At the PBEsol ΔSCF on r2SCAN geometries level, Li incorporated on the Zn sublattice in IGZO [P2/m] (Ga and Zn ordered in rows, charge -1, atom: Zn with 5 O at 1.96 to 2.25 Å, 3.2 Å from the defect) (remark: such values missed their lab check, which had only other elements) shows a ΔE_B(Zn 2p) relative to the perfect crystal of -0.42 eV.